Simulation summary

Calculations on the (11-20) surface of anti-CdI2-type Ti2O (P-3m1) (4.5 Å film) with MACE-MPA-0 (machine-learned potential) yield a γ_surf of 1.8 J m-2.
With vdW-DF-cx, we obtain for a (0 1 0)-oriented WMoGeSi3 surface (No. 38) (4.6 Å thick film) (remark: doubtful: it includes the strain energy of another functional's geometry) a γ_surf of 2.4 J m-2.
Experimentally, Al2O3 (phase not stated) has a mean surface energy of 0.905 J/m² (polycrystal). Calculations on a (1 0 0)-oriented theta-alumina surface (5.8 Å thick film) with DFT (PBE) yield a γ_surf of 0.6 J m-2.
Calculations on a (0 1 0)-oriented Hg2Zn3S4Se surface (No. 44) (7.9 Å thick film) with DFT (PBEsol) yield a γ_surf of 0.4 J m-2.